Computed values

Calculations on Ga on Si's site next to In on Si's site in diamond cubic Si (space group Fd-3m) (charge -1, spin 1/2, about C3v symmetry, nucleus: Si with 3 Si at 2.33 to 2.34 Å and 1 In at 2.52 Å, 4.2 Å from the atom with the most spin, mean of 3 alike) with PBEsol on HSE06 geometries yield a spin density integrated over the atom's Voronoi cell of 0.031 electrons.